Within PBE0-D3(BJ), gaseous [Ca(OMe)2]2 is found to have a dipole moment of 0.03 D, a HOMO energy of -6.37 eV, a theoretical HOMO-LUMO gap of 5.18 eV, a zero-point energy of 428.9 kJ/mol, a standard entropy at 298 K of 599 J/(mol K) and a harmonic wavenumber of the strongest infrared band of 1205 cm-1.

Within ωB97M-V without VV10//ωB97X-D3(BJ), gaseous Mo(MeCp)(CO)(NO) (name: carbonyl(methylcyclopentadienyl)(nitrosyl)molybdenum) is found to have a dipole moment of 3.95 D.

gaseous Rh(C2H4)2(acac) (acac: acetylacetonate) was studied in ωB97X-D3(BJ), where its dipole moment equals 1.29 D.

gaseous CrO2F2 was studied in PBE0-D3(BJ), where its dipole moment equals 0.01 D, its HOMO energy equals -10.52 eV, its theoretical HOMO-LUMO gap equals 5.60 eV, its zero-point energy equals 32.8 kJ/mol, its standard entropy at 298 K equals 302 J/(mol K) and its harmonic wavenumber of the strongest infrared band equals 1149 cm-1.

gaseous Fe(CO)2 (name: dicarbonyliron) was studied in ωB97M-V without VV10//ωB97X-D3(BJ), where its dipole moment equals 0.01 D.

gaseous LaOBr (name: bromooxolanthanum) was studied in ωB97M-V without VV10//ωB97X-D3(BJ), where its dipole moment equals 8.04 D.

Within PBE0-D3(BJ), gaseous TiCl3(acac) (acac: acetylacetonato) is found to have a dipole moment of 7.59 D, a HOMO energy of -7.92 eV, a theoretical HOMO-LUMO gap of 4.84 eV, a zero-point energy of 308.4 kJ/mol, a standard entropy at 298 K of 498 J/(mol K) and a harmonic wavenumber of the strongest infrared band of 1653 cm-1.

Within rev-vdW-DF2, gaseous Rh(cod)(C5H5) (from the crystal with space group P21/c, 4 formula units per primitive cell, hypothetical packing copied from the Co analogue) is found to have a dipole moment of 0.08 D and a mean Rh-C bond length of 2.199 Å.